Calculated properties

Formula; Space group; Method; Bulk modulus [GPa]
Ti₃CuAl₂; P4/mmm; DFT-HSE06; 124
YPdCu₄; R3m; MACE-MPA-0 (machine-learned potential); 95
SrTaO₃; P4/mbm; MACE-MPA-0 (machine-learned potential); 170
LaHfGe; P4/nmm; PET-OMat-S (machine-learned potential); 57